Simulation summary

Compound, Symmetry, System, Functional, Remark, "Line resistivity at 295 K (5 nm CD, aspect ratio 1) [uOhm cm]", "Line resistivity at 295 K (10 nm CD, aspect ratio 1) [uOhm cm]", "Line resistivity at 295 K (20 nm CD, aspect ratio 1) [uOhm cm]"
LuCu2, "Imma, no. 74", "(111) top surface, current in that plane and perpendicular to [1-10], single crystal with fully diffuse surfaces", r2SCAN + a Boltzmann size-effect model, not checked against measurements; its bulk resistivity comes from a calculation that missed its lab check, 55.9, 39.8, 31.7
Nb5B6, Cmmm, "(110) top surface, current in that plane and perpendicular to [001], single crystal with fully diffuse surfaces, with the a axis shorter than b", r2SCAN + a Boltzmann size-effect model, not checked against measurements; its bulk resistivity comes from a calculation that missed its lab check, 34.0, 22.9, 17.3